Calculated properties

With B3LYP-D4/C-PCM, we obtain for the fourth intermediate in the aqueous cleavage of the Si-N bond of Si(NH2)F2-N(SiH3)2 (a cluster model of silicon nitride) by HO2⁻ (keeping its O-O bond) (3 further explicit waters, etchant at 1 mol/L, associative path; at this point: adduct) an internuclear distance of the scissile Si–N bond to the leaving group of 1.824 Å.